First-principles data

* Al5 As5 P1 Sb1 [#8]: MACE-MPA-0 (machine-learned potential) enthalpy of formation -0.4 eV per atom
* Ga1 In1 N2 [#166]: DFT-PBEsol enthalpy of formation 0.0 eV per atom